formula  space group  theory  heat of formation [eV atom⁻¹]
YPdAl2  Cmcm  SevenNet-l3i5 (machine-learned potential)  -0.8
barium hexafluorogermanate  R-3, rhombohedral  PET-MAD-S 1.6 (machine-learned potential)  -3.3